Simulation summary

Formula	Functional	Remark	Hopping rate per path in the easiest direction at 25 °C [s⁻¹]	Hopping rate per path in the easiest direction at 100 °C [s⁻¹]	Hopping rate per path in the easiest direction at 250 °C [s⁻¹]	Hopping rate per path in the easiest direction at 400 °C [s⁻¹]
a single S adatom on bare TiN(100)	transition-state theory on rev-vdW-DF2 with r2SCAN+rVV10's prefactor	the same calculation in r2SCAN+rVV10 missed its lab check on barriers; the saddle is unconfirmed; the program warned about an electronic state	3.2e+08	1.9e+09	1.4e+10	4.2e+10